Simulation summary

With LDA, we obtain for Hf₂Ni₃Ge₄ in Cmce, #64 (compare: mixture) a volume in LDA of 13.87 Å³ per atom and a formation energy in LDA of -0.610 eV per atom.